Computed values

At the DFT-PBEsol level, a (001) slab of Fe (elemental iron) (Fm-3m) (t_film = 10.3 Å) (remark: doubtful) shows a near-Fermi-level density of states (DOS, window half-width ≈ 0.2 eV) of 1.931 states/eV per atom. According to revPBE, a (10-10) slab of Hf2S (dihafnium sulfide) (P63/mmc) (t_film = 5.9 Å) has a near-Fermi-level density of states (DOS, window half-width ≈ 0.2 eV) of 1.212 states/eV per atom. At the DFT-PBEsol level, potassium neodymium telluride (KNdTe2) (R-3m) shows a near-Fermi-level density of states (DOS, window half-width ≈ 0.2 eV) of 1.665 states/eV per atom, a ⟨v_F⟩ of 0.542 10⁵ m/s, a spin polarization near the Fermi level of 99.71 % and a maximum local spin moment of 2.984 Bohr magnetons. According to DFT-PBEsol, a (111) slab of L12 NbZn3 (Pm-3m) (t_film = 4.5 Å) has a near-Fermi-level density of states (DOS, window half-width ≈ 0.2 eV) of 0.886 states/eV per atom.